Computed values

Task: estimate the optB88-vdW//rev-vdW-DF2 result for the reaction Ni(PF3)* → Ni* + PF3* on Ni-terminated δ-Ni2Si(100) (axes b < a < c) precovered with 8.6 SiCl per nm² (1.05 nm² cell) (remark: the same calculation in rev-vdW-DF2 missed its lab check on clean surfaces' barriers; the layer rearranges into a lower form than its reference; the layer has a lower arrangement that the search missed; the layer rearranges into a higher form than its reference, and a lower one may exist).
Answer: ETS − E(separately adsorbed products) 0.58 eV

Task: estimate the r2SCAN-D4/SMD//B3LYP-D4 result for HF2⁻-induced Si–Si cleavage of SiH2(SiH3)-SiH3 in water (cluster model for Si) (no further explicit waters, etchant at 1 mol/L, associative path) (remark: this method missed its lab check; in ωB97M-V/SMD it lies below a neighboring minimum, so is no barrier from that side; with so few waters the separated reactants lie too high, so the etchant seems too reactive).
Answer: Gibbs free energy of TS2 (Si–Si bond cleavage) relative to the separated reactants at 25 °C 75.4 kJ mol⁻¹ and free energy of the H-transfer transition state TS3 relative to the isolated reactants at 25 °C 73.2 kJ mol⁻¹

Task: estimate the HSE06 ΔSCF on r2SCAN geometries result for a metal with a share of the trapped electrons at an O vacancy holding one H (charge -1; with two electrons trapped on metals) in amorphous Ga-Zn-O with Ga:Zn = 1:5 (remark: not checked against measurements; a learned potential made the glass; without the cell's charged background, about 0.2 eV higher per unit of positive charge; some sites may ionize in a larger cell; some sites aren't minima in HSE06; most sites are probably less stable than at charge +1).
Answer: avg. ΔBE(Zn 2p) (31 Zn sites, vs. mean Zn BE of the defect-free film) -0.14 eV, min. ΔBE(Zn 2p) (31 Zn sites, vs. mean Zn BE of the defect-free film) -0.79 eV, XPS binding-energy shift of Zn 2p from the zinc average in the defect-free film (highest value among 31 sites where the probed atom is Zn) 0.54 eV, Zn 2p XPS binding-energy shift from the element's average in the defect-free film (mean over the 3 sites 2-fold coordinated by O) -0.01 eV, Zn 2p core-level binding energy shift relative to the Zn average in the defect-free film, averaged over the 6 sites bonded to 2 O and 1 H 0.13 eV and Zn 2p XPS binding-energy shift from the element's average in the defect-free film (mean over the 19 sites 3-fold coordinated by O) -0.25 eV

Q: What does HISS give for a bismuth–tellurium defect pair (BiSi–TeSi) in silicon (Si) (net spin 0 μB at charge +1 and 1 μB at charge 0) (remark: it has rearranged away from the named sites; depends on the cell's size; such barriers missed their lab check, and real ones can be far lower)?
A: The Marcus barrier for conduction-band electron capture by the +1 charge state is 0.01 eV.

Q: What does HSE06 on r2SCAN geometries give for a Zn atom (bonded to 4 O at 1.91 to 1.97 Å) in amorphous Ga-Zn oxide (Ga:Zn = 2:1) (defect-free, quenched sample 3) (remark: such values missed their lab check; a learned potential made the glass)?
A: The ⁶⁷Zn NMR quadrupolar coupling parameter C_Q is 18.7 MHz.

Q: What does r²SCAN give for lanthanum hopping between interstitial positions in hexagonal germanium dioxide (path: the lowest for long-range travel along one line, charge +3) (remark: a rival form or path lies close; depends on the cell's size; not checked against measurements)?
A: The volume of migration, defined as +∂Em/∂p is -2.1 Å3, the dE_m/dε for in-plane biaxial strain, (001) plane (ε > 0 in tension) is -12 meV/%, the lower limit over orientations of the slope of hopping barrier versus tensile strain, uniaxial loading along [100] is -103 meV/% and the (∂Em/∂ε)_max over orientations, uniaxial stress along [100], tension positive is 46 meV/%.

Task: estimate the collision-limit rate theory on PBE0-D3(BJ)//ωB97X-D3(BJ) result for the gas-phase ligand exchange Rh(CH2CHCH2)(CO)2 + Ga(CH3)3 → Rh(CH3)(CO)2 + Ga(CH2CHCH2)(CH3)2 (remark: not checked against measurements; no saddle was found, and the real rate may be far lower).
Answer: upper bound on log10(k∞/cm³ molecule⁻¹ s⁻¹) at 100 °C -30.2, upper bound on log10(k∞/cm³ molecule⁻¹ s⁻¹) at 200 °C -25.4, upper bound on log10(k∞/cm³ molecule⁻¹ s⁻¹) at 300 °C -22.3 and upper bound on log10(k∞/cm³ molecule⁻¹ s⁻¹) at 400 °C -20.1

Q: What does GGA-PBEsol give for NbOI2-structured monolayer NbOCl2 (at -2% biaxial strain, relaxed from a polar start) (remark: not checked against measurements; it has no polar well)?
A: The M–O chain-axis lattice parameter is 3.791 Å, the lattice parameter along the halide-bridged direction is 6.517 Å, the thickness t between the top and bottom planes of atoms is 3.89 Å, the metal dimerization, long minus short metal-metal distance across the halogen bridges is 0.734 Å, the 2D stress along the metal–oxygen chain axis (tensile positive) is -2.58 N/m and the 2D stress along the halide-bridging axis, tensile taken as positive is -1.44 N/m.

Task: estimate the PBEsol ΔSCF on HSE06 geometries result for an O atom (bonded to 1 Al at 1.76 Å, 1 Ga at 1.85 Å and 1 Mg at 1.99 Å; bonded to the added Mg; 0.5 Å into the amorphous Al2O3 from the interface) at a Ga dangling bond (backed by two As and one O) with Mg in place of the Ga (charge 0; at the interface) in a stack of Al2O3 on the Ga-terminated GaAs(001) surface (remark: atoms' shifts narrowly missed their lab check; one small model of the interface; includes a wider rearrangement of the stack; atoms move off their sites; the defect has rebonded away from its first site).
Answer: O 1s core-level shift (CLS) referenced to the same atom in the defect-free cell -0.05 eV, initial-state part of the defect-induced O 1s BE shift (same atom, with vs. without the defect) -0.08 eV and final-state component of the O 1s CLS vs. the same atom in the defect-free cell 0.03 eV

Task: estimate the r²SCAN result for a silicon–vacancy defect pair (SiHf–VO) in ordered Hf0.5Zr0.5O2 (Pc, #7) (on the O site with 2 Hf + 1 Zr neighbours at a mean 2.11 Å, net spin 1 μB at charge +1 and 0 μB at charge 0, in a metastable form at charge +1) (remark: it has rearranged away from the named sites; one charge is never the lowest (negative U); the host also self-traps holes; such energies were too low in their lab check).
Answer: photon energy of vertical emission on hole capture at charge 0, if radiative 0.70 eV and optical ionization energy (vertical) for hole detrapping from charge +1 3.42 eV

Q: What does RPBE ΔSCF on r2SCAN+rVV10 geometries give for a C atom (bonded to 2 H and 2 C; one of 2 alike) of intact adsorbed (di-sec-butylamino)silane on pristine Cu(111) (coverage 1.14 per nm²) (remark: not checked against measurements)?
A: The core-level C 1s binding-energy shift (relative to C bonded to 2 H and 2 C in gaseous SiH3(NsBu2), after adding the adsorbate-free surface's work function) is -0.97 eV.

Q: What does r²SCAN give for a Zn atom (bonded to 4 O; 2.64 Å from the defect) at interstitial H (charge -1; as a hydroxyl; nearest metals Zn at 2.4 Å, In at 2.5 Å, Zn at 2.6 Å, In at 2.7 Å and Zn at 2.7 Å) in amorphous In-Zn-O with In:Zn = 1:2 (remark: not checked against measurements; a learned potential made the glass; it may ionize in a larger cell; metals trap two of the electrons, and in HSE06 such forms are almost never as stable as charge +1; without the cell's charged background, about 0.2 eV higher per unit of positive charge; with the core hole its sign may differ)?
A: The initial-state Zn 1s core-level shift (CLS) from the mean Zn binding energy in the defect-free film is 0.13 eV and the initial-state Zn 1s core-level shift (CLS) from the same atom's binding energy in the pristine structure is 0.09 eV.